Calculated properties

beta-MoGe2 [I4/mmm] by phonons alone in r²SCAN, at 300 K => electron mean free path at 300 K 23.2 nm
ClF₃Ge₂ [#20] by the Bethe-Salpeter equation (on r²SCAN's bands) => total oscillator strength per unit volume of the lowest-energy bright exciton 3.68 per nm³, singlet–triplet energy gap ΔE_ST 654.9 meV, BSE-calculated electron–hole binding energy of the lowest-lying spin-singlet exciton 0.761 eV, splitting between the lowest singlet and the lowest bright exciton 0.000 meV
Nb2C [P-3m1] by phonons alone in PBEsol, at 300 K => electron mean free path at 300 K 7.3 nm
CGe₂Sc₂Y₂ [#139] by HSE06 with spin-orbit coupling => HSE06+SOC band gap 0.00 eV, E_inv (HSE06, negative for inverted bands) -1.26 eV
BaBi₁₂Rh₄ [#204] by a learned potential, Reuss's bound at 300 K, on a structure that the potential relaxed and DFT didn't => MLIP-predicted bulk modulus (Reuss average) at 300 K 73.6 GPa
Ge₂Pd₂Y [#139] by PBEsol, at 300 K with vibrations => PBEsol volume at 300 K including vibrational effects 18.03 Å3/atom
mercury titanate (HgTiO₃) [#161] by r²SCAN, of the electrons alone, at long wavelengths => refractive index n 2.645, refractive index anisotropy (Δn) 0.223
lithium tetrafluoroborate (LiBF₄) [#173] by r²SCAN+rVV10 => min. optical phonon freq. (Γ point) -23 cm⁻¹, maximum phonon frequency ω_max at Γ (with NAC) 1161 cm⁻¹